Within optB88-vdW//r2SCAN+rVV10, the reaction O-H* + MoF6 → O-MoF5* + HF at a full inhibitor layer of butylphosphonic acid (bound by BuPO3H2 + OH* → PC4H10O3* + H2O; 5.4 per nm²) on amorphous Al2O3 with 7.2 OH per nm² (1.11 nm² cell) (remark: not checked against measurements; from a constrained structure, not a true saddle; one patch of a glass that a learned potential made; the reference layer relaxed to a lower form; the slab has a lower form) is found to have a TS energy on the inhibited surface relative to that on the uninhibited surface, each at its best site of 5.43 eV.